DFT results

Zn substituting for Li in LiBaSb [P63/mmc] (1 in 8) was studied in HSE06 hybrid DFT, where its calculated energy gap between occupied and unoccupied states equals 0.000 eV. Within vdW-DF-cx, a neutral Sb vacancy defect (Vac_Sb) in GaAl3As2Sb2 [P-4m2, #115] (32-atom supercell) is found to have a calculated energy gap between occupied and unoccupied states of 0.000 eV. A neutral Ge-on-Cd antisite defect (Ge_Cd) in Ag2CdGeTe4 [I-4, #82] (32-atom supercell) was studied in HSE06 hybrid DFT, where its calculated energy gap between occupied and unoccupied states equals 0.533 eV. Within PBE0-1/3, a substitutional Ge impurity at the Fe site (Ge_Fe) in LiFeSi2O6 pyroxene [C2/c, #15] (sublattice concentration 1/4) (remark: not the ground state) is found to have a calculated energy gap between occupied and unoccupied states of 3.331 eV, a cell spin magnetic moment of 14 Bohr magnetons and a largest on-site spin moment of 4.192 Bohr magnetons. SnGe [P-6m2, #187] was studied in HSE06 hybrid DFT, where its calculated energy gap between occupied and unoccupied states equals 0.017 eV. Within HSE06 hybrid DFT, Pd substituting for Cu (site 1 of 2) in kesterite Cu2ZnGeS4 [I-4] (1 in 8) is found to have a calculated energy gap between occupied and unoccupied states of 0.000 eV. Within rVV10, a substitutional Br impurity at the Te site (Br_Te) in tetradymite Bi2Te2S (sublattice concentration 1/14) is found to have a calculated energy gap between occupied and unoccupied states of 0.000 eV. Within r²SCAN+rVV10, a substitutional Ag impurity at the Ge site (Ag_Ge) in orthorhombic copper germanate (sublattice concentration 1/8) (remark: not the ground state) is found to have a calculated energy gap between occupied and unoccupied states of 0.096 eV. Within DFT-LDA, a neutral In vacancy defect (Vac_In) (site 1 of 5) in In5Ga3Se4S4 [P3m1, #156] (48-atom supercell) is found to have a calculated energy gap between occupied and unoccupied states of 0.000 eV. Au5BiS4 [P-1] was studied in DFT (PBEsol), where its calculated energy gap between occupied and unoccupied states equals 0.000 eV. A substitutional N impurity at the O site (N_O) (site 1 of 3) in magnesium oxide (MgO) [Ibam, #72] (sublattice concentration 1/24) was studied in DD-RSH-CAM, where its calculated energy gap between occupied and unoccupied states equals 5.330 eV, its cell spin magnetic moment equals 1 Bohr magnetons and its largest on-site spin moment equals 0.571 Bohr magnetons. A neutral O self-interstitial (O_i) in PZO (PbZrO3) [Imma, #74] (30-atom supercell) was studied in HISS, where its calculated energy gap between occupied and unoccupied states equals 1.960 eV, its cell spin magnetic moment equals 2 Bohr magnetons and its largest on-site spin moment equals 1.310 Bohr magnetons. Within HSE06 hybrid DFT, a substitutional Ge impurity at the Bi site (Ge_Bi) in sodium bismuthide (Na3Bi) [P-3c1, #165] (sublattice concentration 1/6) (remark: doubtful: the moment doesn't fit the electron count, so bands are partly filled on this k-mesh) is found to have a calculated energy gap between occupied and unoccupied states of 0.000 eV, a cell spin magnetic moment of 1.5 Bohr magnetons and a largest on-site spin moment of 0.298 Bohr magnetons. A substitutional Dy impurity at the Gd site (Dy_Gd) in orthorhombic gadolinium aluminate (Dy doping level: 25%) was studied in r2SCAN meta-GGA, where its calculated energy gap between occupied and unoccupied states equals 1.423 eV. A substitutional S impurity at the N site (S_N) (site 4 of 8) in Y3Sc5N8 [Cm, #8] (sublattice concentration 1/16) was studied in DFT-LDA, where its calculated energy gap between occupied and unoccupied states equals 0.000 eV. A substitutional Ta impurity at the Mo site (Ta_Mo) (site 2 of 3) in WMo3S2Se6 [Pm, #6] (sublattice concentration 1/6) was studied in optB86b-vdW, where its calculated energy gap between occupied and unoccupied states equals 0.000 eV.